First-principles data

Crystal & Symmetry & Theory & Remark & Total magnetic moment per atom [Bohr magnetons per atom] \\
\hline
Bi2MnSe4 & R-3m & r²SCAN+rVV10 & - & 0.0 \\
BiLiO2 & Ibam & r²SCAN+rVV10 & - & 0.0 \\
Zn4RbAs3 & R-3m & r²SCAN+rVV10 & - & 0.0 \\
PtTe2I & P2/m & r²SCAN+rVV10 & - & 0.0 \\
CrK2Br4 & P4/mmm & r²SCAN+rVV10 & - & 0.0 \\
VS & Cmcm & r²SCAN+rVV10 & - & 0.0 \\
bismuth trifluoride & P-3m1 & r²SCAN & - & 0.0 \\
YTm3O6 & R3 & PBE & 4f moments left out & 0.0 \\
CrSi2N4 & P63/mmc & r²SCAN & - & 0.0 \\
BaSbCl & Pnma & r²SCAN+D3 & - & 0.0 \\
Na2Te7 & R-3 & r²SCAN+rVV10 & - & 0.0 \\
VLiO2F2 & P21/m & r²SCAN+U & - & 0.0 \\
FeCs2F7 & I4/mmm & HSE06 & - & 0.0 \\
Sn2AcBr7 & C2/c & r²SCAN+rVV10 & - & 0.0 \\
Tl2MgGd & P4/mmm & r²SCAN & - & 0.0 \\
Pb3Ca2O8 & R-3m & r²SCAN+rVV10 & - & 0.0 \\